Simulation summary

When the (010) facet of KLi2P (potassium lithium phosphide) (space group Pmmn) is calculated with DFT (r2SCAN), the surface energy is 0.45 J/m². We ran r2SCAN+rVV10 on FeZr4Ru3Te4 (iron zirconium ruthenium telluride) (space group I-42m) and found that its net moment is 0.00 μB per atom. When RuTaO4 (ruthenium tantalum oxide) (space group Cmmm) is calculated with DFT (r2SCAN), the bulk modulus is 249 GPa. When Ti3WN5 (titanium tungsten nitride) (space group R3m) is calculated with DFT (r2SCAN), the net moment is 0.00 μB per atom.